ωB97M-V/SMD//B3LYP-D4 predicts that aqueous Si–N bond cleavage by H2O, assisted by H₃PO₄, in the hydrogen-rich nitride or polysilazane cluster model SiH₂(NH₂)-NHSiH₃ (3 additional explicit H₂O, etchant at 1 mol L⁻¹, associative reaction path) (remark: this method missed its lab check) has a Gibbs energy of the third intermediate relative to the separated reactants (adduct, 25 °C) of -22.1 kJ/mol, a Gibbs energy of the fourth intermediate relative to the separated reactants (adduct, 25 °C) of -27.0 kJ/mol, a Gibbs energy of the fifth transition state relative to the separated reactants (Si-O breaks, 25 °C) of -9.6 kJ/mol, a Gibbs energy of the fifth intermediate relative to the separated reactants (adduct, 25 °C) of -36.2 kJ/mol and a Gibbs energy of the product complex relative to the separated reactants (25 °C) of -42.9 kJ/mol. LC-ωPBE-D3(BJ)/SMD//B3LYP-D4 gives the aqueous cleavage of the Si-N bond of Si(NH2)3-NHSiH3 (a cluster model of silicon nitride) by acetic acid (3 additional explicit H₂O, etchant at 1 mol L⁻¹, associative reaction path) (remark: this method missed its lab check) a Gibbs energy of the third intermediate relative to the separated reactants (adduct, 25 °C) of -23.2 kJ/mol, a Gibbs energy of the fourth intermediate relative to the separated reactants (adduct, 25 °C) of 21.3 kJ/mol, a Gibbs energy of the fifth intermediate relative to the separated reactants (adduct, 25 °C) of 8.0 kJ/mol, a Gibbs energy of the sixth transition state relative to the separated reactants (Si-N breaks, 25 °C) of 22.0 kJ/mol and a Gibbs energy of the product complex relative to the separated reactants (25 °C) of -48.1 kJ/mol. ωB97M-V/SMD//B3LYP-D4 gives the HF-induced splitting of the Si–N bond in a water-solvated silicon nitride cluster (SiF₃-N(SiH₃)₂) (3 additional explicit H₂O, etchant at 1 mol L⁻¹, associative reaction path) (remark: this method missed its lab check) a Gibbs energy of the third intermediate relative to the separated reactants (adduct, 25 °C) of -34.6 kJ/mol, a Gibbs energy of the fourth transition state relative to the separated reactants (Si-N breaks, 25 °C) of -18.5 kJ/mol and a Gibbs energy of the product complex relative to the separated reactants (25 °C) of -39.6 kJ/mol. r²SCAN-D4/SMD//B3LYP-D4 predicts that HF₂⁻-induced splitting of Hf(OH)₃-OHf(OH)₃ (HfO₂ model cluster) at its Hf–O bond under aqueous conditions (2 additional explicit water molecules, 1 M etchant, pathway in which the metal first binds the incoming group) (remark: this method missed its lab check; includes the metal's uptake of water; the metal may hold too few waters; forms with a further bridge, which can be much lower, were left out) has a Gibbs energy of the third intermediate relative to the separated reactants (with the bond whole and a new group other than water on the metal, 25 °C) of -165.6 kJ/mol, a Gibbs energy of the fourth transition state relative to the separated reactants (Hf-O breaks, 25 °C) of -107.4 kJ/mol and a Gibbs energy of the product complex relative to the separated reactants (25 °C) of -122.5 kJ/mol. DLPNO-CCSD(T)/CBS//B3LYP-D4 plus ωB97M-V/SMD solvation gives HF-mediated Si–N bond breaking with H₃O⁺ participation in the Si(NH₂)(OH)₂-NH₂ cluster model of SiN_x in aqueous media (3 more waters included explicitly, 1 mol dm⁻³ etchant with its components already associated, proceeds associatively) (remark: this method missed its lab check) a Gibbs energy of the third intermediate relative to the separated reactants (adduct, 25 °C) of -106.4 kJ/mol, a Gibbs energy of the fourth transition state relative to the separated reactants (Si-O breaks, 25 °C) of -98.8 kJ/mol, a Gibbs energy of the fourth intermediate relative to the separated reactants (adduct, 25 °C) of -124.3 kJ/mol, a Gibbs energy of the fifth transition state relative to the separated reactants (Si-N breaks and H transfer, 25 °C) of -75.1 kJ/mol and a Gibbs energy of the product complex relative to the separated reactants (25 °C) of -161.1 kJ/mol. ωB97M-V/SMD//B3LYP-D4 predicts that HF₂⁻-induced splitting of Ge(OH)₃-SnH₃ (GeSn model cluster) at its Ge–Sn bond under aqueous conditions (3 additional explicit H₂O, etchant at 1 mol L⁻¹, associative reaction path) (remark: this method missed its lab check) has a Gibbs energy of the third intermediate relative to the separated reactants (with the bond broken and a new group on the center, 25 °C) of 86.4 kJ/mol, a Gibbs energy of the fourth transition state relative to the separated reactants (2 H transfers, 25 °C) of 95.8 kJ/mol and a Gibbs energy of the product complex relative to the separated reactants (25 °C) of -3.0 kJ/mol. ωB97M-V/C-PCM//B3LYP-D4 gives the aqueous reaction SiF₃-N(SiH₃)₂ + HF + CH3COOH (Si–N cleavage, silicon nitride cluster model) (3 more waters included explicitly, 1 mol dm⁻³ etchant with its components already associated, proceeds associatively) (remark: this method missed its lab check) a Gibbs energy of the third intermediate relative to the separated reactants (adduct, 25 °C) of -20.9 kJ/mol, a Gibbs energy of the fourth intermediate relative to the separated reactants (adduct, 25 °C) of -7.4 kJ/mol, a Gibbs energy of the fifth transition state relative to the separated reactants (Si-N breaks, 25 °C) of 18.6 kJ/mol and a Gibbs energy of the product complex relative to the separated reactants (25 °C) of -26.3 kJ/mol. LC-ωPBE-D3(BJ)/SMD//B3LYP-D4 predicts that attack by HF(aq) on the SiON model cluster Si(OSiH₃)₂(NH₂)-NHSiH₃ with rupture of the Si–N bond (3 additional explicit H₂O, etchant at 1 mol L⁻¹, associative reaction path) (remark: this method missed its lab check) has a Gibbs energy of the third intermediate relative to the separated reactants (adduct, 25 °C) of -42.8 kJ/mol, a Gibbs energy of the fourth transition state relative to the separated reactants (Si-N breaks, 25 °C) of -22.2 kJ/mol and a Gibbs energy of the product complex relative to the separated reactants (25 °C) of -61.7 kJ/mol. ωB97M-V/C-PCM//B3LYP-D4 gives the aqueous cleavage of the Si-O bond of Si(OSiH3)F2-OSiH3 (a cluster model of SiO2) by water (helped by acetic acid) (3 further explicit waters, etchant at 1 mol/L, associative path) (remark: this method missed its lab check) a Gibbs energy of the third intermediate relative to the separated reactants (adduct, 25 °C) of 49.7 kJ/mol, a Gibbs energy of the fourth transition state relative to the separated reactants (Si-O breaks, 25 °C) of 51.2 kJ/mol and a Gibbs energy of the product complex relative to the separated reactants (25 °C) of 41.2 kJ/mol. DLPNO-CCSD(T)/CBS//B3LYP-D4 plus ωB97M-V/SMD solvation gives the nucleophilic cleavage by F⁻ of the Si–N bond in the Si(NH₂)F₂-NHSiH₃ cluster model of Si3N4 in aqueous media (3 additional explicit H₂O, etchant at 1 mol L⁻¹, associative reaction path) (remark: this method missed its lab check) a Gibbs energy of the third intermediate relative to the separated reactants (adduct, 25 °C) of -11.6 kJ/mol, a Gibbs energy of the fourth transition state relative to the separated reactants (Si-F forms, 25 °C) of 24.9 kJ/mol, a Gibbs energy of the fourth intermediate relative to the separated reactants (adduct, 25 °C) of -11.6 kJ/mol, a Gibbs energy of the fifth intermediate relative to the separated reactants (adduct, 25 °C) of 12.5 kJ/mol, a Gibbs energy of the sixth transition state relative to the separated reactants (H transfer, 25 °C) of 22.6 kJ/mol and a Gibbs energy of the sixth intermediate relative to the separated reactants (adduct, 25 °C) of 19.0 kJ/mol. ωB97M-V/C-PCM//B3LYP-D4 gives the reaction of the SiO₂ model cluster SiF₃-OSi(OH)₃ with OH⁻ and N(CH₃)₄⁺ in water that breaks the Si–O bond (3 more waters included explicitly, 1 mol dm⁻³ etchant with its components already associated, proceeds associatively) (remark: this method missed its lab check) a Gibbs energy of the third intermediate relative to the separated reactants (adduct, 25 °C) of -47.3 kJ/mol and a Gibbs energy of the product complex relative to the separated reactants (25 °C) of -97.0 kJ/mol. LC-ωPBE-D3(BJ)/SMD//B3LYP-D4 predicts that Si–O scission by 2 HF(aq) in the SiF₃-OSi(OH)₃ cluster representing SiO₂ (3 more waters included explicitly, 1 mol dm⁻³ etchant with its components already associated, proceeds associatively) (remark: this method missed its lab check) has a Gibbs energy of the third intermediate relative to the separated reactants (adduct, 25 °C) of -6.9 kJ/mol, a Gibbs energy of the fourth transition state relative to the separated reactants (Si-O breaks, 25 °C) of 7.7 kJ/mol and a Gibbs energy of the product complex relative to the separated reactants (25 °C) of -7.0 kJ/mol. r²SCAN-D4/SMD//B3LYP-D4 gives aqueous Zr-O scission with H₃PO₄ as the etching species (ZrF₃-OZr(OH)₃ cluster for ZrO₂) (3 additional explicit water molecules, 1 M etchant, pathway in which the metal first binds the incoming group) (remark: this method missed its lab check; includes the metal's uptake of water; the metal may hold too few waters; forms with a further bridge, which can be much lower, were left out) a Gibbs energy of the third intermediate relative to the separated reactants (with the bond whole and a new group other than water on the metal, 25 °C) of -137.2 kJ/mol, a Gibbs energy of the fourth transition state relative to the separated reactants (Zr-O breaks, 25 °C) of -78.8 kJ/mol and a Gibbs energy of the product complex relative to the separated reactants (25 °C) of -89.3 kJ/mol. PBE0-D3(BJ)/SMD//B3LYP-D4 gives the Si–N bond-breaking reaction of SiF₃-N(SiH₃)₂ (a cluster representing silicon nitride) with HF and HCl in water (3 more waters included explicitly, 1 mol dm⁻³ etchant with its components already associated, proceeds associatively) (remark: this method missed its lab check) a Gibbs energy of the third intermediate relative to the separated reactants (adduct, 25 °C) of -1.2 kJ/mol, a Gibbs energy of the fourth transition state relative to the separated reactants (Si-N breaks, 25 °C) of 7.3 kJ/mol and a Gibbs energy of the product complex relative to the separated reactants (25 °C) of -31.0 kJ/mol. LC-ωPBE-D3(BJ)/SMD//B3LYP-D4 gives the aqueous cleavage of the Si-O bond of Si(OSiH3)3-OH (a cluster model of SiO2) by NH3 (3 further explicit waters, etchant at 1 mol/L, associative path) (remark: this method missed its lab check) a Gibbs energy of the third intermediate relative to the separated reactants (adduct, 25 °C) of 75.1 kJ/mol and a Gibbs energy of the fourth transition state relative to the separated reactants (Si-O breaks, 25 °C) of 83.6 kJ/mol. LC-ωPBE-D3(BJ)/SMD//B3LYP-D4 gives the acidic hydrolysis of Si(NH₂)₃-OSiH₃ (a SiON cluster model) at the Si-O bond by H₃O⁺ in aqueous solution (3 additional explicit H₂O, etchant at 1 mol L⁻¹, associative reaction path) (remark: this method missed its lab check) a Gibbs energy of the third intermediate relative to the separated reactants (adduct, 25 °C) of -115.7 kJ/mol, a Gibbs energy of the fourth transition state relative to the separated reactants (2 H transfers, 25 °C) of -19.1 kJ/mol, a Gibbs energy of the fourth intermediate relative to the separated reactants (adduct, 25 °C) of -16.0 kJ/mol, a Gibbs energy of the fifth transition state relative to the separated reactants (Si-O breaks, 25 °C) of -8.7 kJ/mol and a Gibbs energy of the product complex relative to the separated reactants (25 °C) of -74.1 kJ/mol. r²SCAN-D4/SMD//B3LYP-D4 predicts that bond-breaking attack by aqueous H₂O₂, whose O–O bond stays intact, on the Al–O bond of the Al-silicate model cluster Al(OH)₂(H₂O)–OSi(OH)₃ (3 additional explicit water molecules, 1 M etchant, pathway in which the metal first binds the incoming group) (remark: this method missed its lab check; includes the metal's uptake of water; the metal may hold too few waters; forms with a further bridge, which can be much lower, were left out) has a Gibbs energy of the third intermediate relative to the separated reactants (with the bond whole and a new group other than water on the metal, 25 °C) of 16.7 kJ/mol, a Gibbs energy of the fourth transition state relative to the separated reactants (Al-O breaks, 25 °C) of 37.9 kJ/mol and a Gibbs energy of the product complex relative to the separated reactants (25 °C) of 8.4 kJ/mol. r²SCAN-D4/SMD//B3LYP-D4 gives HF₂⁻-induced splitting of ZrF₃-OZr(OH)₃ (ZrO₂ model cluster) at its Zr–O bond under aqueous conditions (3 additional explicit water molecules, 1 M etchant, pathway in which the metal first binds the incoming group) (remark: this method missed its lab check; includes the metal's uptake of water; the metal may hold too few waters; forms with a further bridge, which can be much lower, were left out) a Gibbs energy of the third intermediate relative to the separated reactants (with the bond whole and a new group other than water on the metal, 25 °C) of -172.6 kJ/mol, a Gibbs energy of the fourth transition state relative to the separated reactants (Zr-O breaks, 25 °C) of -127.0 kJ/mol and a Gibbs energy of the product complex relative to the separated reactants (25 °C) of -161.2 kJ/mol. ωB97M-V/SMD//B3LYP-D4 predicts that neutral Si–O bond hydrolysis in SiF₃–OSi(OSiH₃)₃ (SiO₂ cluster model) in water (associative reaction in pure water with 3 more waters included explicitly) (remark: this method missed its lab check) has a Gibbs energy of the third intermediate relative to the separated reactants (adduct, 25 °C) of 16.0 kJ/mol, a Gibbs energy of the fourth transition state relative to the separated reactants (Si-O breaks, 25 °C) of 28.6 kJ/mol and a Gibbs energy of the product complex relative to the separated reactants (25 °C) of 25.2 kJ/mol. PBE0-D3(BJ)/SMD//B3LYP-D4 gives the aqueous cleavage of the Hf-O bond of Hf(OH)3-OZr(OH)3 (a cluster model of doped or mixed HfO2) by HF2⁻ (3 additional explicit water molecules, 1 M etchant, pathway in which the metal first binds the incoming group) (remark: this method missed its lab check; includes the metal's uptake of water; the metal may hold too few waters; forms with a further bridge, which can be much lower, were left out) a Gibbs energy of the third intermediate relative to the separated reactants (with the bond whole and a new group other than water on the metal, 25 °C) of -110.7 kJ/mol, a Gibbs energy of the fourth transition state relative to the separated reactants (Hf-O breaks, 25 °C) of -64.7 kJ/mol and a Gibbs energy of the product complex relative to the separated reactants (25 °C) of -97.0 kJ/mol. r²SCAN-D4/SMD//B3LYP-D4 gives the breaking of the silicon–oxygen bond of Si(OH)F₂-OSiH₃, a cluster mimicking SiO₂, by the F⁻ anion with the NH₄⁺ cation in water (3 more waters included explicitly, 1 mol dm⁻³ etchant with its components already associated, proceeds associatively) (remark: this method missed its lab check) a Gibbs energy of the third intermediate relative to the separated reactants (adduct, 25 °C) of 26.3 kJ/mol and a Gibbs energy of the product complex relative to the separated reactants (25 °C) of -9.8 kJ/mol. PBE0-D3(BJ)/SMD//B3LYP-D4 gives the aqueous cleavage of the Si-N bond of SiH2(NH2)-NHSiH3 (a cluster model of hydrogen-rich nitride or polysilazane) by F⁻ (3 additional explicit H₂O, etchant at 1 mol L⁻¹, associative reaction path) (remark: this method missed its lab check) a Gibbs energy of the third intermediate relative to the separated reactants (adduct, 25 °C) of 32.5 kJ/mol, a Gibbs energy of the fourth transition state relative to the separated reactants (H transfer, 25 °C) of 47.7 kJ/mol, a Gibbs energy of the fourth intermediate relative to the separated reactants (adduct, 25 °C) of 43.1 kJ/mol, a Gibbs energy of the fifth transition state relative to the separated reactants (Si-N breaks, 25 °C) of 45.6 kJ/mol and a Gibbs energy of the product complex relative to the separated reactants (25 °C) of -0.9 kJ/mol. r²SCAN-D4/SMD//B3LYP-D4 predicts that the aqueous cleavage of the Hf-O bond of Hf(OH)3-OSi(OH)3 (a cluster model of a silicate of Hf) by HF2⁻ (3 further explicit waters, etchant at 1 mol/L, a path on which the metal first binds the new group) (remark: this method missed its lab check; includes the metal's uptake of water; the metal may hold too few waters; forms with a further bridge, which can be much lower, were left out) has a Gibbs energy of the third intermediate relative to the separated reactants (with the bond whole and a new group other than water on the metal, 25 °C) of -94.6 kJ/mol and a Gibbs energy of the product complex relative to the separated reactants (25 °C) of -102.7 kJ/mol. PBE0-D3(BJ)/SMD//B3LYP-D4 gives the H₂SO₄-assisted SiF₃-NHSiH₃ + H2O reaction (aqueous Si–N cleavage, silicon nitride cluster model) (3 more waters included explicitly, 1 mol dm⁻³ etchant with its components already associated, proceeds associatively) (remark: this method missed its lab check) a Gibbs energy of the third intermediate relative to the separated reactants (adduct, 25 °C) of -21.9 kJ/mol, a Gibbs energy of the fourth intermediate relative to the separated reactants (adduct, 25 °C) of -5.7 kJ/mol, a Gibbs energy of the fifth transition state relative to the separated reactants (Si-O breaks and H transfer, 25 °C) of 14.3 kJ/mol, a Gibbs energy of the fifth intermediate relative to the separated reactants (adduct, 25 °C) of -12.5 kJ/mol and a Gibbs energy of the product complex relative to the separated reactants (25 °C) of -25.7 kJ/mol.